LaFe12B6 in R-3m, (11-20) surface, ending in LaFe2B2 over 3 Fe by DFT (r2SCAN) -> work function 3.5 eV
ZnAuCa₂(001) slab in Amm2, top layer Ca, then Au by DFT (r2SCAN) -> work function 2.7 eV
IrLa₄Se₂S(100) slab in P2/m, top layer La, then La and IrSe by r²SCAN+rVV10 -> work function 3.0 eV
Ir₃MnLa₂(101̄1) slab in R3̄m, top layer Ir, then La by DFT (r2SCAN) -> work function 3.4 eV
ordered Hf₀.₅Ti₀.₅PdCuIn(001) slab in P4̄m2, top layer PdCu, then HfIn by DFT (r2SCAN) -> work function 4.4 eV
Mo₂WNbB₄(102) slab in Amm2, top layer Mo, then 2 B and Nb by DFT (r2SCAN) -> work function 4.5 eV
Ta₄ScB₆(001) slab in Cmmm, top layer Ta₂B₄, then ScTa₂B₂ by DFT (r2SCAN) -> work function 4.5 eV
L12 Ir₃Hf(100) slab, top layer a half-occupied layer of Ir, then HfIr by DFT (r2SCAN) -> work function 4.5 eV
Mn₂Y₂B₂C(100) slab in C2/m, top layer a half-occupied layer of Y, then B by DFT (r2SCAN) -> work function 3.4 eV
SnCuBi₂S₅(001) slab in Cmc2₁, top layer a half-occupied layer of S, then S and Bi by DFT (r2SCAN) -> work function 5.1 eV
IrRh₃La₂Ge₄(101) slab in P4̄m2, top layer 2 La, then RhIr by DFT (r2SCAN) -> work function 2.2 eV
A15 IrTi₃(100) slab in Pm3̄n, top layer a half-occupied layer of Ti₂Ir, then Ti by DFT (r2SCAN) -> work function 3.8 eV